Calculated properties

| crystal | symmetry | method | direct absorption onset at α = 1 μm⁻¹ [eV] | computed absorption onset relative to the band gap [eV] | direct absorption onset at α = 10 μm⁻¹ [eV] | α_dir(589 nm) [per μm] | ideal solar cell efficiency for a 0.5 μm thick absorber with direct absorption only [%] |
|---|---|---|---|---|---|---|---|
| Rb₂LiVCl₆ | C2/m, No. 12 | r²SCAN+U+rVV10 shifted to the HSE06 gap | 3.15 | 0.06 | 4.24 | 0.00 | 0.5 |
| C₁₆H₃₄Cu₂N₈O₂PtS₄ | P1̄, No. 2 | r²SCAN+rVV10 shifted to the HSE06 gap | 3.67 | 0.48 | 4.52 | 0.00 | 1.3 |
| MnSnF₆ | P312, No. 149 | r²SCAN+U shifted to the HSE06 gap | 4.75 | 0.54 | 5.66 | 0.00 | 0.0 |
| C₁₈H₂₄I₂ | P1̄, No. 2 | r²SCAN+rVV10 shifted to the HSE06 gap | 4.46 | 0.16 | 4.81 | 0.00 | 0.0 |
| Eu(NO₃)₃ | P2₁/c, No. 14 | r²SCAN+rVV10 shifted to the HSE06 gap | 2.84 | 0.02 | 3.26 | 0.00 | 6.4 |
| RbBa2Cr2F11 | I4/mmm | r²SCAN+U shifted to the HSE06 gap | 6.88 | 0.99 | 6.91 | 0.00 | 0.0 |
| Fr₂RbEuCl₆ | R3̄m, No. 166 | r²SCAN+rVV10 shifted to the HSE06 gap | 2.80 | 0.05 | 4.47 | 0.00 | 5.0 |
| Fe2ZrF8 | C2/m | r²SCAN+U shifted to the HSE06 gap | 3.91 | 0.15 | 6.43 | 0.00 | 0.1 |